Computed values

Q: What does LAK with a full core hole on r²SCAN geometries give for an O atom (neighbours Ga at 1.89 Å (which has 4 O), Zn at 2.11 Å (5 O), In at 2.19 Å (6 O), In at 2.43 Å (5 O)) in amorphous In-Ga-Zn-O (In:Ga:Zn = 2:3:1) (undefected host, quenched structure no. 5, broadening width 1 eV, energies corrected to reproduce the experimental peak in ZnO) (remark: such values missed their lab check; a learned potential made the glass)?
A: The E_onset (O K-edge, σ = 0.25 Mb) is 531.49 eV, the center of gravity of the O K-edge absorption from 528 to 548 eV is 538.35 eV, the position of the 1st of 3 absorption peaks at the O K edge is 533.0 eV, the position of the 2nd of 3 oxygen K-edge absorption peaks is 537.7 eV and the energy of the 3rd of 3 peaks in the O K-edge XAS spectrum is 540.4 eV.

Task: estimate the r²SCAN+rVV10 on r²SCAN geometries result for an Ir atom inserted into amorphous GeS2 (q = -1, EF = Eg/2 above the VBM, average of the lowest-energy sites of all cells) (remark: not checked against measurements; a learned potential made the glass; the guest binds to a flaw of the glass in some cells).
Answer: heat of solution relative to bulk Ir -0.26 eV and incorporation energy relative to an isolated Ir atom -7.84 eV